{"formula": "SrFCl", "sg": "P6_3/mmc, hexagonal", "case": "keeping the SrFBr lattice", "xc": "SevenNet-l3i5 (machine-learned potential)", "remark": "without LO-TO splitting", "highest optical phonon frequency at Γ [cm^-1]": 269}
{"formula": "Ca2V2O5", "sg": "Pbam, orthorhombic", "case": "[100] axis strained uniaxially by +1.2%", "xc": "GGA-PBE", "remark": "not the ground state", "longest O–X distance (X = first-shell neighbor) [Å]": 1.963, "mean lateral strain ε_lat [%]": -0.373}